We ran DFT (PBEsol) on perovskite CaTiO3 with 2 Y for Ca and 1 Ca vacancy in 8 formula units (lowest arrangement found, stress-free, space group Pm, pseudocubic axes a ≤ b ≤ c) (remark: not checked against measurements; the perovskite cell's tilts and polarity may come from its cation order; the cell is polar, so this may be a frozen ferroelectric's response; includes local shifts around the defects) and found that its ionic polarization from formal charges is 20.1 μC/cm².

We ran DFT-LDA on oxygen-deficient Al-doped rutile TiO2 (2 Ti-site Al and 1 O vacancy in 16 f.u.) (lowest arrangement found, (001) film at 0% biaxial strain, space group Fmm2, the ideal rutile cell's axes a ≤ b) (remark: not checked against measurements; functionals disagree on whether it's polar; the cell is polar, so this may be a frozen ferroelectric's response; undoped rutile TiO2 comes out much too soft; includes local shifts around the defects) and found that its ionic polarization from formal charges is 7.9 μC/cm².

We ran DFT-LDA on anatase TiO2 with 1 In for Ti and 1 Cl for O in 8 formula units (lowest arrangement found, stress-free, space group P1, the ideal anatase cell's axes a ≤ b) (remark: not checked against measurements; functionals give different forms of the anatase cell; functionals disagree on how polar it is; the cell is polar, so this may be a frozen ferroelectric's response; one mode may be slightly unstable; includes local shifts around the defects) and found that its ionic polarization from formal charges is 8.8 μC/cm².

We ran DFT-LDA on Ba-substituted perovskite SrTiO3 (4 Ba on Sr sites per 8 formula units) (one quasi-random cell, (001) film clamped to the lattice of SrRuO3, space group P42mc, pseudocubic axes a ≤ b) (remark: not checked against measurements; for one orientation of the dopants; the cell is polar, so this may be a frozen ferroelectric's response; omits the quantum motion that keeps real SrTiO3 non-polar; includes local shifts around the defects) and found that its ionic polarization from formal charges is 16.4 μC/cm².

We ran r2SCAN+rVV10 on perovskite-type PbHfO3 (stress-free, space group R3c, pseudocubic axes a ≤ b ≤ c) (remark: not checked against measurements; the cell is polar, so this may be a frozen ferroelectric's response) and found that its ionic polarization from formal charges is 36.0 μC/cm².

When a superlattice built from repeated rutile TiO2/SnO2 (100) bilayers (2 and 2 cation planes in turn, stress-free, space group Pc, the ideal rutile cell's axes) is calculated with r2SCAN+rVV10 (remark: not checked against measurements; the cell is polar, so this may be a frozen ferroelectric's response; undoped rutile TiO2 comes out much too soft), the ionic polarization from formal charges is 13.6 μC/cm².

We ran DFT-LDA on perovskite-type BaTiO3 ((111) film at +2% biaxial strain, space group Cm, pseudocubic axes a ≤ b ≤ c) (remark: not checked against measurements; the cell is polar, so this may be a frozen ferroelectric's response) and found that its ionic polarization from formal charges is 25.0 μC/cm².

We ran DFT-LDA on rutile TiO2 with 1 Sn for Ti in 8 formula units ((101) film clamped to the lattice of SnO2, space group P1, the ideal rutile cell's axes) (remark: not checked against measurements; for one orientation of the dopants; the cell is polar, so this may be a frozen ferroelectric's response; undoped rutile TiO2 comes out much too soft; includes local shifts around the defects) and found that its ionic polarization from formal charges is 5.5 μC/cm².